First-principles data

Q: What does PBEsol ΔSCF on r2SCAN+rVV10 geometries give for a surface Cu atom (bonded to 9 Cu, and to As of the adsorbate; level with the adsorbate-free surface's top heavy atom; one of 3 alike) beside reacted AsCl3 (split into As (on Cu) and 3 × Cl (on Cu)) on bare Cu(111) slab (at a coverage of 1.14/nm²) (remark: its lab check passed, but had no case like this; other products may be lower)?
A: The E_B(Cu 2p3/2) (E_F = 0, calibrated to one experimental line) is 932.93 eV and the Cu 2p3/2 BE shift from the substrate signal is 0.12 eV.